DFT results

PBEsol gives the (100) surface of ZrTiN2 (Pmmn) (9.3 Å film) a calculated band gap of 0.00 eV.

PBEsol predicts that a neutral zirconium monovacancy (V$_{Zr}$) in ZrTaSe$_{2}$Te$_{2}$ (P2/m) (relative to the pure elements, supercell of 24 atoms) has a formation energy of 3.89 eV.

HSE06@PBE gives the (110) surface of CsCl-type CsBr (Pm-3m) (15.0 Å film) an electron affinity of 0.98 eV.

PBE predicts that the (110) surface of CsRb (Pm-3m) (16.3 Å film) has a density of states within about 0.2 eV of the Fermi level of 1.007 states/eV per atom.

r2SCAN+rVV10 predicts that a 2D form of ordered NbS$_{0.5}$Se$_{1.5}$ (remark: doubtful) has a density of states within about 0.4 eV of the Fermi level of 0.625 states/eV per atom.

PBE gives indium incorporated on the cadmium sublattice (In$_{Cd}$) (next to 1 Se and 3 Te) in ordered CdS$_{0.2}$Se$_{0.4}$Te$_{0.4}$ (R3m) (doped with 20% indium) a lattice constant a of 4.482 Å, a lattice constant c of 56.12 Å, a mean distance from the doped site to its 4 nearest neighbours of 2.893 Å and a change in volume per atom of 3.245 %.

PBEsol gives lanthanum incorporated on the barium sublattice (La$_{Ba}$) in EuGe2-type barium silicide (1-in-9 replacement) a density of states within about 0.4 eV of the Fermi level of 0.346 states/eV per atom.

PBEsol predicts that molybdenum monoarsenide (I4$_{1}$md) (at a (001) biaxial strain of +0.5%) has a lattice constant a of 3.343 Å and a lattice constant c of 11.44 Å.